Simulation summary

wurtzite indium(III) nitride (No. 186) | DFT-PBEsol | wavenumber of the lowest-lying optical phonon at the Brillouin zone centre (negative if imaginary): 83.77 cm^-1
RuFeTe2Se2 (P2/m), +1.5% biaxial strain in the (100) plane | PET-OMat-S (machine-learned potential) | wavenumber of the lowest-lying optical phonon at the Brillouin zone centre (negative if imaginary): 113.1 cm^-1
Hg₄Zn₂Se₃Te₃ (No. 6) | Stillinger-Weber (force field) | wavenumber of the lowest-lying optical phonon at the Brillouin zone centre (negative if imaginary): 34.95 cm^-1
InAu₃Se₂ (No. 47) | DFT (LDA) | wavenumber of the lowest-lying optical phonon at the Brillouin zone centre (negative if imaginary): -104.7 cm^-1
P₃Sb (No. 6) | PET-OMAD-S (machine-learned potential) | wavenumber of the lowest-lying optical phonon at the Brillouin zone centre (negative if imaginary): 96.59 cm^-1
PtNi₂TeO₆ (No. 146) | MACE-MPA-0 (machine-learned potential) | wavenumber of the lowest-lying optical phonon at the Brillouin zone centre (negative if imaginary): 137.4 cm^-1
CuSb₄ (No. 68) | MACE-MPA-0 (machine-learned potential) | wavenumber of the lowest-lying optical phonon at the Brillouin zone centre (negative if imaginary): 24.26 cm^-1
LiPdGa₂ (No. 225) | vdW-DF2 | wavenumber of the lowest-lying optical phonon at the Brillouin zone centre (negative if imaginary): 108.9 cm^-1
Ca₂FeNiO₆ (No. 123) | PET-OMat-S (machine-learned potential) | wavenumber of the lowest-lying optical phonon at the Brillouin zone centre (negative if imaginary): 80.98 cm^-1
magnesium metatitanate (No. 12) | rigid-ion Morse (force field) (remark: doubtful: it relaxed to a cell whose proportions differ from the given one's by over 8%) | wavenumber of the lowest-lying optical phonon at the Brillouin zone centre (negative if imaginary): 122.1 cm^-1
rubidium trisulfide (No. 36), on the lattice of Cs2S3 | DFT-PBE | wavenumber of the lowest-lying optical phonon at the Brillouin zone centre (negative if imaginary): 26.48 cm^-1
ZrSnS₄ (No. 65) | DFT-PBE | wavenumber of the lowest-lying optical phonon at the Brillouin zone centre (negative if imaginary): -60.64 cm^-1